Calculated properties

We ran HSE06+D3(BJ) on La2YF3Br6 [C2/m] and found that its CBM effective mass is 0.71 m_0.

We ran hybrid DFT (HSE06) on In4NP2As [R3m] (6 GPa) and found that its DOS within ~0.2 eV of EF is 0.042 states/eV per atom.

When AlB2N3 [I-4m2] (under biaxial strain of -0.5% in the (001) plane) is calculated with DFT-PBEsol, the lowest ω_opt(Γ) (< 0 if imaginary) is 328.7 cm^-1, the average lattice thermal conductivity at 300 K is 201.9 W/(m K), the 300 K lattice thermal conductivity (LTC) transverse to the c axis is 233.1 W/(m K) and the average κL at 300 K (isotopically pure) is 216.3 W/(m K).

When MgSc2HfO6 [R3] is calculated with DFT (LDA), the volume is 11.2 Å³ per atom.